First-principles data

r2SCAN predicts that KMn5Ge3 (space group Cmcm) has a Wulff shape elongation of 1.04, a Wulff shape flatness of 1.15, a percentage of total facet area from the dominant form in the equilibrium morphology of 34 %, a Wulff-averaged surface energy of 0.98 J/m², a formation energy of a 5 nm nanoparticle of -0.015 eV atom⁻¹ and a Wulff shape sphericity Ψ of 0.93.
r2SCAN+rVV10 predicts that CaCdGe2N4 (space group I-4) has a magnetization M of 0.00 μB/atom.
r2SCAN predicts that NaZrSb (space group P4/nmm) has a bulk modulus of 37 GPa.
r2SCAN gives HfLu7O24V8 (space group No. 6) a mass per unit volume of 8.41 g/cm^3, a decomposition energy ΔE_d (compound minus competing phases) of 15 meV per atom, a cohesive energy E_c of 6.80 eV atom⁻¹ and a DOS(E_F) of 0.16 per eV per atom.
r2SCAN predicts that AlCl4In (space group No. 19) has a shear modulus G of 4 GPa and a Young's modulus (Y) of 10 GPa.
r2SCAN gives Hf3Li2N4 (space group No. 194) a shear modulus G of 156 GPa and a Young's modulus (Y) of 366 GPa.
r2SCAN predicts that Al3B12HV3 (space group No. 189) (without spin polarization) has a cell volume per atom of 7.9 Å3/atom.
a calculation of effective masses (r2SCAN on HSE06's structure, without spin-orbit coupling) predicts that AlGa3N4 (space group No. 36) has an average hole effective mass of 1.70 m_0, a hole effective mass in the lightest direction of 1.44 m_0, a maximum eigenvalue of the hole effective-mass tensor of 1.97 m_0, a valence-band DOS effective mass of 2.26 m_0, an energy separation to the next band at the valence band maximum of 0.03 eV and a closest approach in energy of the top valence band to the next lower band around the VBM of 0.00 eV.
r2SCAN+U gives CoLa8Ni3O16 (space group No. 51) a formation energy from the elements of -3.04 eV atom⁻¹.
r2SCAN+U, scaled to measurement gives Mg2O3Zn (space group No. 71) (ion: Mn2+, site: Mg) a Mn²⁺ luminescence energy from r2SCAN+U of 1.73 eV.
r2SCAN+rVV10 gives the (10-17) surface plane of NiP2S6Sn (space group No. 146) a specific surface energy of 0.19 J/m².
r2SCAN+U predicts that CaFeO3 (space group No. 62) has a magnetization M of 0.80 μB/atom.
r2SCANh predicts that La11S6TcTe12 (space group No. 8) has a mass per unit volume of 5.65 g/cm^3 and a decomposition energy ΔE_d (compound minus competing phases) of 102 meV per atom.
r2SCAN gives HfSeZr (space group No. 129) a mass per unit volume of 9.19 g/cm^3, a decomposition energy ΔE_d (compound minus competing phases) of 159 meV per atom, a cohesive energy E_c of 5.76 eV atom⁻¹ and a DOS(E_F) of 0.49 per eV per atom.
rev-vdW-DF2 predicts that Al2MgSe4 (space group No. 166) has a calculated band-gap energy of 1.03 eV.
PBEsol predicts that the (011) surface plane of Be2ErRh3 (space group No. 74) has a specific surface energy of 2.10 J/m².